Computed values

Q: What does MACE-MPA-0 (machine-learned potential) give for UPd2Ge2 in I4/mmm?
A: The bulk modulus K is 121 GPa.